DFT results

α-Al2O3 [R-3c], La on Al's site next to Si on Al's site, charge 0, spin 1/2, about C1 symmetry | r2SCAN on HSE06 geometries (remark: this charge is never the stable one) | total aluminum spin population: 0.03 electrons | total lanthanum spin population: 0.04 electrons | total oxygen spin population: 0.42 electrons | total silicon spin population: 0.51 electrons
wurtzite AlN [P6₃mc], Ca–Ti defect pair (Ca(Al)–Ti(Al)), charge +1, spin 1/2, about C1 symmetry | PBEsol on HSE06 geometries | total aluminum spin population: 0.02 electrons | total calcium spin population: 0.05 electrons | total nitrogen spin population: 0.94 electrons | total titanium spin population: 0.00 electrons